First-principles data

Hg4SSe3 (P3m1)
functional: PET-OMAD-S (machine-learned potential)
cell volume per atom: 27.9 Å³/atom

Cl2INa (P63/mmc)
functional: WC
formation enthalpy: -1.19 eV/atom

CaLa2NSi (P4/mmm)
functional: PBEsol
lowest zone-centre optic mode frequency (negative when imaginary): 68.46 cm⁻¹

AsClI2Zn3 (Pm)
functional: PET-OMAD-S+D3(BJ) (machine-learned potential)
arithmetic mean of the Voigt and Reuss shear moduli: 13.66 GPa
VRH Young's modulus: 36.12 GPa
Poisson's ratio (Hill): 0.322
polycrystalline longitudinal sound velocity: 3.231 km s⁻¹
transverse wave speed cT in a polycrystalline solid: 1.657 km s⁻¹
θD from the mean sound velocity: 184.9 K

Cs3AuBr2 (Immm)
functional: PET-OMat-S (machine-learned potential)
highest zone-center phonon frequency of the computed cell: 73.25 cm⁻¹

PtAs2 (C2/c)
functional: r²SCAN
remark: without LO-TO splitting
highest Γ-point phonon frequency: 291 cm⁻¹

Pb4Cd2Se5Te (P-3m1), -0.75% biaxial strain in the (0001) plane
functional: HSE06
out-of-plane strain normal to (0001): 0.739 %

CuHfZr (P4/mmm)
functional: LDA
calculated energy gap: 0.00 eV

As3CdGeIn2Sb (Cm), [010] axis strained uniaxially by -1.5%
functional: PBEsol
energy difference ΔE with respect to the unstrained lattice: 1.250 meV/atom
longitudinal stress in uniaxial tension (+) or compression (−): -0.940 GPa

GaIn3SSe3 (R3m), external pressure of 1 GPa
functional: r2SCAN+D3(BJ)
cell volume per atom: 26.6 Å³/atom

Ag2NaO9Ta3 (P-3m1)
functional: optB86b-vdW
remark: doubtful: it includes the strain energy of another functional's geometry
formation enthalpy: -2.38 eV/atom

Ta5Zr (Cmmm)
functional: LDA
electronic DOS in a window of about ±0.2 eV centered on the Fermi energy: 1.534 states/eV per atom

Cu4HfTe4 (I-42m)
functional: PET-OMAD-S (machine-learned potential)
formation enthalpy: -0.24 eV/atom

CaHfN2 (P4/nmm)
functional: HSE06
calculated Eg (direct): 2.852 eV

ScZrZn2 (Fm-3m)
functional: MACE-MPA-0 (machine-learned potential)
B0: 77 GPa

B2 CoAl (Pm-3m), +3% shear strain between [001] and [110]
functional: AM05
electronic DOS in a window of about ±0.2 eV centered on the Fermi energy: 0.489 states/eV per atom
average Fermi velocity: 3.102 10⁵ m/s
energy difference ΔE with respect to the unstrained lattice: 4.951 meV/atom
tangential stress: 4.694 GPa

D019 Fe3Ga, (10-10) biaxial strain, ε = -0.8%
functional: r²SCAN
calculated energy gap: 0.00 eV

GaGeNi2Sr2 (P4mm)
functional: PBEsol
lowest zone-centre optic mode frequency (negative when imaginary): 38.75 cm⁻¹

GePtV (P21/m), (100) biaxial strain, ε = +4.5%
functional: r²SCAN
cell volume per atom: 15.0 Å³/atom

O9Sr3Ti2Zr (P-3m1), (0001) biaxial strain, ε = +1.2%
functional: HSE06
calculated Eg (direct): 3.852 eV

As3Ga3InSb (Pm)
functional: MACE-MPA-0+D3(BJ) (machine-learned potential)
formation enthalpy: -0.22 eV/atom

As4GeSTe6 (P-3m1)
functional: TPSSh
calculated energy gap: 0.60 eV

AlCuGaNi (P4mm)
functional: PBEsol
ρ(300 K): 8.3 μΩ cm

CoGe4Ni (R-3m), external pressure of 7.5 GPa
functional: r2SCAN-L
electronic DOS in a window of about ±0.2 eV centered on the Fermi energy: 0.275 states/eV per atom